| Crystal | Symmetry | Case | Method | Remark | Result |
|---|---|---|---|---|---|
| amorphous InGaZnO4 slab bearing 6.9 OH per square nanometer of surface | - | band of the Ga-O stretch of OH bonded to Ga (the lower in wavenumber of 2 such; one mode per cell) at the reacting site after the step O-ZrCl3* + H2O → O-ZrCl2(OH)* + HCl (earlier: ZrCl4 binds at O-H and loses Cl as HCl), 1.2 nm² cell | rev-vdW-DF2 | not checked against measurements; one small patch, and a learned potential made the glass; other bonds also changed, which the equation doesn't show; the product may have lower forms | out-of-plane IR intensity per cell 4.7 km/mol |
| inward C transport at the spin-polarized, ferromagnetic Ni(111) surface | - | 2.1 C atoms/nm², from its most stable site on the surface to that up to 2.15 Å deep | RPBE + harmonic transition-state theory on rescaled rev-vdW-DF2 geometries and vibrations | the same calculation in rev-vdW-DF2 missed its lab check | log₁₀ k (T = 200 °C, k in s⁻¹) 5.8; log₁₀ k (T = 300 °C, k in s⁻¹) 7.0; log₁₀ k (T = 400 °C, k in s⁻¹) 7.9 |
| Cu | Fm-3m | adsorbed atomic B on the (111) surface, unreconstructed, with the A step (close-packed, with a square microfacet), on the vicinal (557) surface with terraces 12.4 Å wide, one B per 7.6 Å of step, with B in the terrace's middle, in an hcp hollow, bonded to 3 Cu of the terrace | PBEsol | - | Δz above the unrelaxed top layer of the terrace 1.12 Å; shortest B-Cu interatomic distance 1.91 Å |
| TiSi2 | Fddd | one extra P atom, having taken the site of one Si, which it pushed off, with a the shortest axis and c the longest | RPBE + defect scattering theory | not checked against measurements; a host atom left its site as it relaxed; probably only metastable against splitting into two defects | direction-averaged residual resistivity per atomic percent in the dilute limit 11.0 μΩ cm per at.% |
| a free-standing (100) film of 8 cation layers cut from tetragonal (P42/nmc) Hf0.5Zr0.5O2 | - | indexed on a 3.6 × 3.6 × 5.2 Å cell, Hf and Zr in alternate planes, 1×2 cell, bare | r2SCAN+rVV10 | not checked against measurements; it may have no barrier to the lower form; only metastable | surface energy σ (mean of both faces) 1.9 J m-2; E − E(bulk monoclinic P21/c) 631.8 meV per cation; E_rel with respect to the lowest minimum located for this film 73 meV per cation; abs. face-to-face vacuum-level offset 0.38 eV |
| VSi2 | P6222 | Br trapped at a vacancy of V, Br next to 4 V and 8 Si, one Si atom moved from its own site to a site of V | r²SCAN | - | shortest Br-V interatomic distance 2.44 Å; shortest Br-Si interatomic distance 2.66 Å; off-center displacement of Br from the vacancy at the nearest ideal Si site 0.08 Å |
| polar orthorhombic (Pca21) Hf0.5Zr0.5O2 with Ho on 12.5% of the cation sites and compensating vacancies on 3.12% of the O sites | - | stress-free, one quasi-random Hf14Zr14Ho4O62 cell | r²SCAN | not checked against measurements | unit-cell edge length a 5.274 Å; cell length b 5.090 Å; c 5.139 Å |
| wurtzite GaN | P63mc | vacancy of Ga next to interstitial F, net spin 0 μB at charge -2 and 1 μB at charge -3 | DD-r2SCAN | one charge is never the lowest (negative U) | configuration coordinate displacement ΔQ for the -2/-3 transition 6.55 amu^½ Å; largest shift in atomic position between the relaxed -2 and -3 charge states 1.29 Å |
| the reaction CH3OH* → CH2OH* + H* on Ru(0001) precovered with 1.3 (Cp) per nm² | - | 1.59 nm² cell | harmonic transition-state theory on rev-vdW-DF2 | this method missed its lab check on clean surfaces' barriers | log10(k1/s⁻¹), forward step, T = 200 °C 6.2; log10(k1/s⁻¹), forward step, T = 300 °C 7.2; log10(k1/s⁻¹), forward step, T = 400 °C 7.9; log10 kb (s⁻¹ per site, unit coverages) at 300 °C 4.7 |
| cubic diamond (C) | - | (V_C + Be_C) complex, charge +1, spin 1/2, about Cs symmetry, nucleus: C with 4 C at 1.52 to 1.56 Å, 3.99 Å from the atom with the most spin, mean of 4 alike | r2SCAN on HSE06 geometries | may not be the lowest state of this charge; in a test radical the isotropic part was over 25% off the all-electron value | isotropic ¹³C hyperfine coupling constant 12.8 MHz; dipolar ¹³C hyperfine coupling constant T (A∥ = a_iso + 2T) 1.94 MHz |
| gaseous MoO2 | - | name: molybdenum dioxide | G0W0@ωB97X-D3(BJ)//ωB97X-D3(BJ) | not checked against measurements | ionisation energy of occupied level 13, counted from the highest, degenerate levels grouped 27.6 eV; ionisation energy of occupied level 14, counted from the highest, degenerate levels grouped 28.0 eV |
| first intermediate in the aqueous cleavage of the Si-O bond of Si(OH)2-O in the ring Si(OH)2O(SiH2O)3 (a cluster model of SiO2) by HF with HCl | - | 3 further explicit waters, etchant at 1 mol/L, its parts already together, associative path; at this point: adduct | B3LYP-D4/C-PCM | - | interatomic distance r(Si-O) for the bond to the departing group 1.651 Å; d(Si–F) of the new bond 1.715 Å; angle subtended at the central atom by the added group and the leaving group 93 deg |
| V_O near the SiO2/Si0.75Ge0.25(110) interface, Si0.75Ge0.25 strained to Si | - | 0.1 Å into the Si0.75Ge0.25 from interface 1, total charge 0, reaction: Si-Si + H2 → Si-H + H-Si | RPBE | one path at one site in one model; not checked against measurements | initial-state energy, EIS, with the lone neutral site and H2 in the gas phase as the energy zero 0.35 eV; relative energy of the transition state (zero: separated neutral site and H2 gas molecule) 2.57 eV; energy change from the isolated neutral site and gaseous H2 to the final state 0.24 eV |
| non-crystalline In-Zn oxide of metal composition In:Zn = 1:5 | - | In atom (bonded to 4 O; 3.79 Å from the defect) at interstitial H (charge -1; as a hydroxyl; nearest metals Zn at 2.5 Å, Zn at 2.5 Å, Zn at 2.6 Å, Zn at 2.7 Å and In at 2.9 Å) | HSE06 on r2SCAN geometries | such values missed their lab check, which had only other elements; a learned potential made the glass; it may ionize in a larger cell; metals trap two of the electrons, and in HSE06 such forms are almost never as stable as charge +1; includes a lasting rearrangement of the glass | C_Q(¹¹⁵In) -216 MHz |
| gaseous Hf(tBu)(OMe)3 | - | name: (tert-butyl)trimethoxohafnium | G0W0@ωB97X-D3(BJ)//ωB97X-D3(BJ) | not checked against measurements | ionisation energy of occupied level 13, counted from the highest, degenerate levels grouped 17.3 eV; ionisation energy of occupied level 14, counted from the highest, degenerate levels grouped 21.8 eV; ionisation energy of occupied level 15, counted from the highest, degenerate levels grouped 21.9 eV; ionisation energy of occupied level 16, counted from the highest, degenerate levels grouped 24.5 eV; ionisation energy of occupied level 17, counted from the highest, degenerate levels grouped 30.0 eV |
| P42/nmc tetragonal ZrO2 containing 3.12% germanium and 3.12% cerium on the metal sites | - | stress-free, one quasi-random Zr30GeCeO64 cell | r2SCAN+rVV10 | not checked against measurements | VRH bulk modulus 191 GPa; modulus of rigidity (Hill average) 73 GPa |